First-principles data

Compound & System & Functional & Remark & Energy of the exchange reaction between the bare film and HF, evolving H$_{2}$O, per O replaced by 2 F (negative if exothermic) [eV] \\
\hline
polar o-phase (Pca21) Hf$_{0.5}$Zr$_{0.5}$O$_{2}$ (011) film with 8 layers of metal ions and vacuum on both sides & polar axis c, Hf and Zr in alternate planes, with 3 × (O replaced by 2 F) on each face per 37 Å² cell & one-shot HSE06 on r²SCAN+rVV10 orbitals and geometries & not checked against measurements; includes the effect of the field from its faces' net charge; the bare film is only metastable & -1.866 \\